{"compound": "NaAgZn2In2S6", "space_group": "Pm", "method": "r2SCAN", "mh* (harmonic average over directions) [m0]": 0.696}
{"compound": "rhombohedral Nb3MoS7Se", "space_group": "No. 160", "system": "V_{S}^0 center (site 7 of 7), 36-site supercell", "method": "r2SCAN+rVV10", "near-Fermi-level density of states (DOS, window half-width ≈ 0.4 eV) [states/eV per atom]": 0.486}
{"compound": "orthorhombic BaSnBi2", "space_group": "No. 63", "system": "(001) slab, 9.0 Å slab", "method": "r2SCAN", "surface energy per unit area [J m-2]": 0.28}
{"compound": "monoclinic SrY2Ni4Ga2", "space_group": "No. 12", "system": "(110) slab, 7.6 Å slab", "method": "LDA", "near-Fermi-level density of states (DOS, window half-width ≈ 0.2 eV) [states/eV per atom]": 0.832}
{"compound": "monoclinic AgBi2O3F", "space_group": "No. 11", "system": "(010) slab, 7.1 Å slab", "method": "HSE06", "mean distance to the closest neighbouring atom [angstrom]": 2.098, "height difference between the highest and lowest nuclei in the film [angstrom]": 5.451, "smallest interatomic separation [angstrom]": 2.052}
{"compound": "Hf4In2BN", "space_group": "P-3m1", "method": "PET-MAD-S 1.6 (machine-learned potential)", "remark": "without LO-TO splitting", "highest phonon wavenumber at q = 0 (without LO–TO splitting) [cm⁻¹]": 583}
{"compound": "hexagonal CoMoP2", "space_group": "No. 194", "system": "V_{Co}^0 center, 32-site supercell", "method": "rMS-RPBEl", "near-Fermi-level density of states (DOS, window half-width ≈ 0.4 eV) [states/eV per atom]": 0.359}
{"compound": "trigonal Hg3Zn5S5Se3", "space_group": "No. 156", "system": "Se_{i}^0 center, vs. pure elements, 48 atoms/cell", "method": "PBEsol", "energy of formation [eV]": 1.13}
{"compound": "rhombohedral Cd4HgSe2Te3", "space_group": "No. 160", "system": "(010) slab, 9.0 Å slab", "method": "PBEsol", "EA [eV]": 4.15}
{"compound": "Zn2In3", "space_group": "P63/mmc", "system": "Al substituting for In (10-fold site), 1 in 18", "method": "LDA", "near-Fermi-level density of states (DOS, window half-width ≈ 0.4 eV) [states/eV per atom]": 0.369}
{"compound": "tetragonal MnBiO4", "space_group": "No. 141", "method": "HSE06", "magnetization M [μB/atom]": 0.33}
{"compound": "trigonal Co2Ni7", "space_group": "No. 162", "system": "(11-20) slab, 6.4 Å slab", "method": "LDA", "magnetization M [μB/atom]": 0.90}
{"compound": "cubic Ti2FeIr", "space_group": "No. 225", "method": "PBEsol", "near-Fermi-level density of states (DOS, window half-width ≈ 0.4 eV) [states/eV per atom]": 0.697, "spin polarization P close to the Fermi level [%]": 43.36, "maximum atom-resolved spin moment [μB]": 1.154}
{"compound": "monoclinic Ti2Si3Nb2C7", "space_group": "No. 8", "system": "W_{Nb} center (site 2 of 2), sublattice concentration 1/6", "method": "SG4", "remark": "doubtful: it includes the strain energy of another functional's geometry", "substitution energy E_sub [eV]": 0.82}
{"compound": "NiAgCu2Al6", "space_group": "Cm", "system": "neutral Ag-on-Al antisite (site 3 of 6), 30-atom cell, from the pure elements", "method": "PET-OMat-S (machine-learned potential)", "energy of formation [eV]": 0.17}
{"compound": "HfGaAl2", "space_group": "I4/mmm", "system": "neutral Ga-on-Al antisite, 36-atom cell", "method": "r2SCAN", "near-Fermi-level density of states (DOS, window half-width ≈ 0.4 eV) [states/eV per atom]": 0.281}
{"compound": "orthorhombic Ta7MoSi4", "space_group": "No. 71", "system": "short dopant–dopant distance", "method": "LDA", "remark": "doubtful: it includes the strain energy of another functional's geometry", "E_int of the pair (< 0 for attraction) [eV]": 0.120}
{"compound": "triclinic Sr3Ga8", "space_group": "No. 2", "method": "r2SCAN", "near-Fermi-level density of states (DOS, window half-width ≈ 0.4 eV) [states/eV per atom]": 0.351}
{"compound": "hexagonal BaLaPt8B2", "space_group": "No. 191", "system": "V_{Pt}^0 center (6-fold site), 36-site supercell", "method": "HSE06", "near-Fermi-level density of states (DOS, window half-width ≈ 0.4 eV) [states/eV per atom]": 0.243}
{"compound": "trigonal K4Hf5O12", "space_group": "No. 164", "system": "V_{K}^0 center (site 2 of 2), vs. pure elements, 42 atoms/cell", "method": "PBEsol", "energy of formation [eV]": 4.41}
{"compound": "tetragonal Au4Al3", "space_group": "No. 139", "method": "r2SCAN", "lattice constant a [angstrom]": 3.471, "c-axis length [angstrom]": 19.12, "crystallographic density Dx [g/cm3]": 12.53, "mean distance to the closest neighbouring atom [angstrom]": 2.629, "smallest interatomic separation [angstrom]": 2.594}
{"compound": "ZrSi2", "space_group": "Cmcm", "system": "(100) surface, 9.2 Å film", "method": "optB86b-vdW", "remark": "doubtful: it includes the strain energy of another functional's geometry", "surface energy per unit area [J m-2]": 2.19}
{"compound": "trigonal Ta4Mn6NiAu", "space_group": "No. 164", "method": "r2SCAN", "cell volume per atom [Å³ per atom]": 13.3}
{"compound": "monoclinic Nb4VSi3", "space_group": "No. 15", "system": "v_{V}^0 center, 32-site supercell", "method": "rev-vdW-DF2", "near-Fermi-level density of states (DOS, window half-width ≈ 0.4 eV) [states/eV per atom]": 0.642}